DFT results

Ru2Re3WTa9 in I4mm by DFT-r2SCAN -> calculated density 17.27 g/cm^3, energy above the lowest-energy combination of other phases 19 meV atom⁻¹, cohesive energy 8.03 eV/atom, Fermi-level density of states 0.41 per eV per atom
TaSe3 in P21/m by optB86b-vdW -> calculated density 7.99 g/cm^3, energy above the lowest-energy combination of other phases 18 meV atom⁻¹, Fermi-level density of states 0.22 per eV per atom
V5MnO12 in Pm by r2SCAN+U, with HSE06's ε∞ -> total (electronic + ionic) dielectric constant 138.9
MgCa3Te2Br4 in R3m by r2SCAN+rVV10 -> calculated Eg 2.81 eV
Ta2AsTe in P-6m2 by r2SCAN+rVV10 -> K0 161 GPa
YPtSb in F-43m, temperature: 300 by Boltzmann equation in r2SCAN -> mean κ_lat at T = 300 K obtained by solving the phonon Boltzmann equation with r2SCAN force constants 4.18 W/(m·K), r2SCAN BTE phonon thermal conductivity κph in the direction of poorest heat conduction at 300 K 4.18 W/(m·K), highest-to-lowest directional ratio of lattice thermal conductivity κl at 300 K obtained by solving the BTE with r2SCAN force constants 1.00, average relative linewidth ⟨Γ/ω⟩ at 300 K from the r2SCAN phonon Boltzmann equation 1.27 %, wave-like tunneling fraction of the lattice thermal conductivity at 300 K from the Boltzmann transport equation with r2SCAN 1.13 %
Be4NbSc3Si4 in P-3m1 by DFT-r2SCAN -> formation enthalpy -0.59 eV/atom
PtY4S2 in Cmcm by DFT-r2SCAN -> spectral bandwidth of optical hyperbolicity 0.00 eV, chroma C* 10, color coordinate L* 67, CIELAB a* 4, CIE 1976 colour parameter b* 9, lowest plasma energy Ep over electric-field directions 1.53 eV
CuAsTe2 in Pnma by r2SCAN+rVV10 -> K0 39 GPa
SnZnNa2Se4 in I-42m, window: 150 450 by DFT-HSE06 -> wavenumber of the most intense Raman band in the 150–450 cm⁻¹ region at the HSE06 level 200 cm^-1, HSE06 differential Raman cross section per unit volume of the most intense peak between 150 and 450 cm⁻¹ 4433.7 10⁻⁹ per cm and steradian, HSE06 Raman efficiency summed over all non-longitudinal modes between 150 and 450 cm⁻¹ 6573.3 10⁻⁹ per cm and steradian, integrated intensity of the strongest Raman peak between 150 and 450 cm⁻¹ relative to the whole spectrum (HSE06) 51 %, highest zone-centre vibrational wavenumber from HSE06, excluding the LO shift 261 cm^-1
ordered Sc0.5Ga0.5N in Pmc21 by DFT-r2SCAN -> max. k_t² 18.3 %, highest longitudinal piezoelectric charge constant 29.9 pC/N, piezoelectric coefficient e33 along the direction of its maximum 2.24 C m⁻², largest transverse piezoelectric stress coefficient e31,f of a film clamped in plane 2.57 C m⁻², maximum longitudinal piezoelectric voltage coefficient 144.1 mV m/N, (e31,f²/ε)_max 42.5 GPa
ordered Hg0.5Zn0.5Te(110) surface in I-42d by r2SCAN+rVV10 -> valence band maximum below the vacuum level 5.24 eV